Simulation summary

| compound | case | theory | remark | solution energy E<sub>sol</sub> at the lowest-energy site (gas-phase reference, negative = bound, median over 5 simulation cells) [eV] |
|---|---|---|---|---|
| amorphous ZrSiO4 | one Kr atom | PBE0-D3(BJ) on r2SCAN+rVV10 geometries | not checked against measurements; a learned potential made the glass | 0.53 |
| amorphous-phase GeSe<sub>2</sub> | one Kr atom | rev-vdW-DF2 on r2SCAN+rVV10 geometries | not checked against measurements; a learned potential made the glass; in some cells counted from a lower form of the glass | -0.19 |